Calculated properties

| formula | system | theory | remark | result |
|---|---|---|---|---|
| pristine Mo(110) | band of the antisymmetric deformation of CH3 bonded to Mo and Si (mixed with the umbrella of CH3 bonded to Mo and Si; the lower in wavenumber of 2 such; one mode per cell) at the reacting site after the step SiHMe3 → SiMe3* + H*, supercell cross-section 1.1 nm² | r2SCAN+rVV10 | such values missed their lab check in r2SCAN+rVV10; the product may have lower forms | ν̃_harm 1301 1/cm; harmonic band position after H → D exchange 939 1/cm |
| hydroxylated α-Al2O3(0001), with 15.3 bridging OH per nm² | band of the antisymmetric C-H stretch of CH3 bonded to Si (the lower in wavenumber of 2 such; 2 modes per cell) at the reacting site after the step O-H* + O-SiMe2(NMe2)* → (O)2SiMe2* + HNMe2 (earlier: SiMe2(NMe2)2 binds at O-H and loses NMe2 as HNMe2), 1.4 nm² cell | rev-vdW-DF2 | such values missed their lab check in r2SCAN+rVV10; the product may have lower forms | mean harmonic wavenumber weighted by IR intensity 2992 1/cm |